PtBiTe (P2₁3) | PBEsol + SOC | resistivity rise at 300 K: 0.34 % per K | resistivity at 77 K: 10 μΩ cm | resistivity of 8nm wire along best of three axes at 300 K: 80 μΩ cm | current weighted mean free path at 300 K: 4.9 nm | Drude lifetime at 300 K: 7.6 fs | electronic thermal conductivity by Wiedemann Franz at 300 K: 15 W/(m K)